Calculated properties

* K2Na2OI2 (I4/mmm), +3.6% biaxial strain in the (001) plane: DFT (PBEsol) strain normal to the (001) plane -1.829 %
* Sr3NbTi2O9 (P4/mmm, #123), (001)-plane biaxial strain: -3%: DFT (PBE) strain normal to the (001) plane 1.966 %
* Co2NiSi6 (I4/mmm), -1.2% biaxial strain in the (001) plane: DFT (PBE) strain normal to the (001) plane 1.534 %
* Zr3TiO8 (I-42m), -0.75% biaxial strain in the (001) plane: DFT (PBE) strain normal to the (001) plane 0.498 %
* Pb9TiO11 (P4, #75), (001)-plane biaxial strain: -1.5%: PBE+D3(BJ) strain normal to the (001) plane 4.055 %
* Hf3ZrO8 (P-42m), +1% biaxial strain in the (001) plane: DFT (PBEsol) strain normal to the (001) plane -0.403 %
* TiCo2Al2 (I4/mmm), -1% biaxial strain in the (001) plane: DFT (PBE) strain normal to the (001) plane 1.512 %
* tetragonal BaTiO3, (001)-plane biaxial strain: -1%: DFT (PBEsol) strain normal to the (001) plane 1.461 %
* RbMnTe2 (I-4m2, #119), (001)-plane biaxial strain: +3%: DFT (PBEsol) strain normal to the (001) plane -5.935 %
* Fe9CoPd2 (P4/mmm), +1.5% biaxial strain in the (001) plane: DFT (PBEsol) strain normal to the (001) plane -2.334 %
* PbSn5O6 (P4mm), +1.5% biaxial strain in the (001) plane: rev-vdW-DF2 strain normal to the (001) plane -1.387 %
* SrCa6Cd (P4/mmm, #123), (001)-plane biaxial strain: -0.8%: DFT (PBEsol) strain normal to the (001) plane 1.189 %
* Sr2RuNbO6 (P4/mmm, #123), (001)-plane biaxial strain: +3%: DFT (PBE) strain normal to the (001) plane -1.239 %
* tetragonal ZrAl3, (001)-plane biaxial strain: +3%: r2SCAN meta-GGA strain normal to the (001) plane -1.340 %
* Ge2SiC (P-4m2), +1% biaxial strain in the (001) plane: DFT (PBEsol) strain normal to the (001) plane -0.699 %
* HfTiVN3 (I4mm), +1.2% biaxial strain in the (001) plane: DFT (PBEsol) strain normal to the (001) plane -0.544 %
* LaRh2As2 (P4/nmm, #129), (001)-plane biaxial strain: -1.5%: r2SCAN meta-GGA strain normal to the (001) plane 1.722 %
* LiCuIn2Te4 (I-4), +1% biaxial strain in the (001) plane: DFT (PBEsol) strain normal to the (001) plane -1.173 %
* VF2 (P42/mnm), -0.5% biaxial strain in the (001) plane: DFT (PBEsol) strain normal to the (001) plane 0.431 %
* CuO (P42/mmc, #131), (001)-plane biaxial strain: +0.5%: DFT-LDA strain normal to the (001) plane -0.392 %
* Fe7PtPd6 (P4/mmm), +0.75% biaxial strain in the (001) plane: DFT (PBEsol) strain normal to the (001) plane -0.765 %
* CuF2 (P42/mnm, #136), (001)-plane biaxial strain: -1.2%: DFT (PBEsol) strain normal to the (001) plane 1.465 %
* CdTeMoO6 (P-421m), -4.5% biaxial strain in the (001) plane: rev-vdW-DF2 strain normal to the (001) plane 3.638 %
* InNaO (P4/mmm, #123), (001)-plane biaxial strain: +1%: DFT (PBEsol) strain normal to the (001) plane -0.182 %
* ordered PbZr0.5Ti0.5O3 (Amm2, #38), (001)-plane biaxial strain: -1.5%: DFT (PBE) strain normal to the (001) plane 5.462 %
* SnPb2Ge3 (I-4m2), -0.75% biaxial strain in the (001) plane: DFT (PBE) strain normal to the (001) plane 0.786 %
* ordered CdS0.5Se0.5 (P4/mmm, #123), (001)-plane biaxial strain: -1%: DFT (PBEsol) strain normal to the (001) plane 0.735 %
* Cu2ZnGeTe4 (I-42m, #121), (001)-plane biaxial strain: +1.6%: DFT-LDA strain normal to the (001) plane -1.962 %
* Ti2RuAl3 (I-4m2, #119), (001)-plane biaxial strain: -1.2%: DFT (PBEsol) strain normal to the (001) plane 1.183 %
* HfSnSi2O8 (I-4m2, #119), (001)-plane biaxial strain: -1%: DFT (PBEsol) strain normal to the (001) plane 0.669 %
* chalcopyrite ZnGeAs2, (001)-plane biaxial strain: +3%: r2SCAN meta-GGA strain normal to the (001) plane -2.863 %
* AlAsO4 (I-4, #82), (001)-plane biaxial strain: +1.6%: DFT (PBEsol) strain normal to the (001) plane -1.163 %